- monoclinic K5Y2Si4O13F in P21/m, No. 11, K vacancy defect (Vac_K), Wyckoff 2e, x = 0.3, y = 0.25, z = 0.49: r²SCAN with HSE06 band edges (remark: further charges may be stable) ZPL position for electron capture by a center of charge 0 4.78 eV, Franck–Condon shift for electron capture at charge 0 1.30 eV, mean energy of the phonons coupled to electron capture by a center of charge 0 67 meV, lower limit of the Huang-Rhys parameter for electron capture at q = 0 19.5, classical energy barrier to non-radiative electron capture by the defect in charge state 0 2.34 eV, peak emission energy E_em for electron capture at charge 0 (if radiative) 3.48 eV
- hexagonal MoN2 in P63/mmc, No. 194, (10-10) face, terminated by Mo over 4 N: r2SCAN surface energy σ 3.06 J m⁻²
- orthorhombic Cu3PSe2S2 in Pmn21, No. 31, (100) face, terminated by a half-occupied layer of Cu over S, from the bulk band edges: r2SCAN E_vac − E_CBM 4.81 eV
- HgBeSe2 in Pna21, Ni on Hg's site: r²SCAN with HSE06 band edges (remark: further charges may be stable) (0/+1) donor level above the valence band 0.09 eV, (0/+1) donor level below the conduction band 1.83 eV, (-1/0) acceptor level above the valence band 1.51 eV, (-1/0) acceptor level below the conduction band 0.41 eV